Simulation summary

InScO3 [#12] by MACE-MPA-0 (machine-learned potential) → E_form -2.65 eV atom⁻¹
Hf4TiSe10 [C2/m] by DFT (r2SCAN) (remark: doubtful: it includes the strain energy of another functional's geometry) → E_form -1.49 eV atom⁻¹